First-principles data

HSE06+D3(BJ) predicts that an O vacancy near the interface of amorphous Al2O3 on monolayer MoS2 (3.7 Å into the amorphous Al2O3 from interface 1, at a site bonded to 3 Al) (remark: one site in one model; one charge is only metastable; not converged with the cell's size; this method missed its lab check) has a defect level (+1/0) above the valence band edge of monolayer MoS2 of 2.50 eV, an EC − ε(+1/0) for monolayer MoS2 of -0.38 eV, a defect level (+1/0) above EV of a-Al2O3 of 3.20 eV and a (+1/0) charge transition level below the CBM of amorphous Al2O3 of 2.23 eV.
r²SCAN+rVV10 on r²SCAN geometries predicts that one impact of a neutral 50 eV Ar atom on TiN(100) surface without adsorbates (incident along the normal, aimed at a point 0.1 Å from the highest Ti atom, on a line that passes 0.10 Å from Ti 0.2 Å below the top and 0.10 Å from N 2.2 Å below the top, slab at 0 K) (remark: not checked against measurements; one trajectory, not a mean) has a ΔE from the pre-impact slab and free projectile to the relaxed slab and everything that left it, at rest of 11.99 eV.
LAK on r²SCAN geometries predicts that an O atom (bonded to 3 Zn; 3.21 Å from the defect) at an O vacancy (charge 0; the missing O was bonded to 4 Zn; nearest metals Zn at 1.6 Å, Zn at 1.7 Å, Zn at 1.8 Å, Zn at 2.0 Å and Zn at 3.4 Å) in amorphous indium-zinc oxide (1:5 In:Zn) (remark: such values missed their lab check; a learned potential made the glass) has a nuclear quadrupole coupling constant C_Q of ¹⁷O of 4.28 MHz.
DD-PBE0 on r²SCAN geometries gives an extra Au atom in FSG dielectric (SiOF) (7% F) (average of the lowest-energy sites of the cells) (remark: not checked against measurements; the glass is a bond-switching model) an E(2+/1+) - E_VBM of 1.56 eV, an E(1+/0) - E_VBM of 6.08 eV and an E(0/1−) - E_VBM of 7.51 eV.
r²SCAN predicts that ZrSi2 in Cmcm (C49 structure, axes c < a < b, in tension along [100], other stresses relaxed) (remark: past the first instability in r2SCAN) has a frequency of the softest non-translational phonon mode in a small supercell under 10% tensile strain (negative values denote imaginary modes) of -1.42 THz, a frequency of the softest non-translational phonon mode in a small supercell under 12.5% tensile strain (negative values denote imaginary modes) of -3.73 THz and a frequency of the softest non-translational phonon mode in a small supercell under 20% tensile strain (negative values denote imaginary modes) of -6.95 THz.
HSE06 on r²SCAN geometries predicts that an O atom (neighbours Ga at 1.85 Å (which has 4 O), Ga at 1.86 Å (4 O), Zn at 1.95 Å (3 O); 4.87 Å from the defect) at an O vacancy holding one H (charge 0; as H on metal; the missing O was bonded to 1 In and 3 Zn; nearest metals Zn at 1.8 Å, Zn at 1.9 Å, In at 2.1 Å, Zn at 2.3 Å and Zn at 3.4 Å) in reduced-density amorphous InGaZnO4 (ρ = 4.75 g cm⁻³) (remark: a learned potential made the glass; this form is never the stable one in HSE06) has an integrated s spin density within the atom's PAW sphere of 0.008 electrons and a p-projected spin density integrated over the atomic PAW sphere of 0.044 electrons.
binary-encounter-Bethe (BEB) theory on G0W0 levels//ωB97X-D3(BJ) gives gaseous GaCl3(OMe2) (name: trichloro(dimethyl ether)gallium) (remark: not checked against measurements) an electron energy at the peak of the ionisation cross section of 75 eV.
HSE gives a W substitutional on Hf adjacent to a Sr substitutional on Hf in m-HfO2 (charge -1, spin 1/2, about C1 symmetry, nucleus: Sr with 7 O at 2.28 to 2.46 Å, part of the defect, 3.32 Å from the atom with the most spin) (remark: the isotropic part lacks core polarization) a smallest-magnitude principal value of the ⁸⁷Sr hyperfine tensor of -1.60 MHz, an intermediate-magnitude principal value of the ⁸⁷Sr hyperfine tensor of -1.67 MHz and a largest-magnitude principal value of the ⁸⁷Sr hyperfine tensor of -2.37 MHz.
ωB97M-V/SMD//B3LYP-D4 gives the second transition state in the aqueous cleavage of the Si-O bond of Si(CH3)(OH)2-OSiH3 (a cluster model of a low-k organosilicate) by water (helped by F⁻) (3 further explicit waters, etchant at 1 mol/L, associative path; at this point: Si-O breaks and H transfer) a WBI(Si–O_leaving) of 0.33 and an intrinsic atomic orbital (IAO) charge of the departing oxygen of -0.94 e.
LC-ωPBE-D3(BJ)/SMD//B3LYP-D4 with no outer waters predicts that the aqueous conversion of [Fe(C2H3O2)2(H2O)4] (octahedral, quintet, ligand bound by 2 carboxyl O) to [Fe(C2H3O2)2(H2O)3] (octahedral, quintet, ligand bound by 3 carboxyl O) (balanced by liquid water; ligand, in any protonation state: acetate) (remark: not checked against measurements) has a ΔG°(25 °C) of -6.3 kJ mol⁻¹.
HSE06 ΔSCF predicts that a Si atom (bonded to 4 O at 1.62 to 1.67 Å; 5.1 Å from the defect's centre; 0.6 Å into the amorphous SiO2 from the interface) at interstitial H (charge +1; 0.6 Å into the amorphous SiO2 from the interface) in a stack of monoclinic HfO2(001) film on an amorphous SiO2 substrate (remark: atoms' shifts narrowly missed their lab check; one small model of the interface; the frozen core made Si's shifts 12% too large in test molecules) has a ΔBE (Si 2p, same atom, with defect minus without) of 0.30 eV.
PBEsol on HSE06 geometries predicts that an Al substitutional on Zr adjacent to an Al substitutional on Hf in ordered Hf0.5Zr0.5O2 in Pc (polar orthorhombic phase, Hf and Zr in alternate (001) planes, charge -1, spin 1/2, about C1 symmetry, nucleus: Zr with 7 O at 2.01 to 2.40 Å, 2.4 Å from the atom with the most spin) (remark: this charge is never the stable one) has a ⁹¹Zr nuclear quadrupole coupling constant (NQCC) of -46.5 MHz and a site spin magnetisation (Voronoi-cell integration) of -0.006 electrons.